r2SCAN meta-GGA predicts that TiZr2Si2 (P4/mbm, No. 127) (in the TiTa2Si2 lattice) has a phonon-limited resistivity at 300 K of 33.2 μΩ cm.